[DFT (r2SCAN)] reduced-density amorphous InGaZnO₄ (ρ = 5.53 g cm⁻³), O atom (bonded to 3 Ga at 1.84 to 1.97 Å), defect-free quenched configuration #3 (remark: such values missed their lab check; a learned potential made the glass): ¹⁷O C_Q = 4.41 MHz, electric-field-gradient (EFG) asymmetry η = 0.63